According to CCSD(T)//PBE0-D3(BJ), the gas-phase reaction PH2(iBu) → PH3 + Me2C=CH2 (remark: not checked against measurements) has a reaction enthalpy at 298 K of 76.9 kJ/mol.